DFT results

polar orthorhombic (Pca2_1) Hf$_{0.5}$Zr$_{0.5}$O$_{2}$, Si on 3.12% of cation sites, uncompensated O vacancies on 1.56% of O sites (0 GPa, Zr$_{16}$Hf$_{15}$SiO$_{63}$ quasirandom supercell, single configuration) was studied in r2SCAN+rVV10, where its effective coordination number of O equals 3.3 and its average first-shell bond length of O equals 2.124 angstrom.

Within r2SCAN+rVV10, vacancy-compensated Ca-doped Pca2₁ Hf$_{0.5}$Zr$_{0.5}$O$_{2}$, Ca on 3.12% of cation sites and vacancies on 1.56% of O sites (lattice-matched to the polar phase's (001) plane under -2% biaxial strain, own minimum-energy orientation, cation disorder from a single Zr$_{16}$Hf$_{15}$CaO$_{63}$ SQS) is found to have an effective coordination number of O of 3.4 and an average first-shell bond length of O of 2.134 angstrom.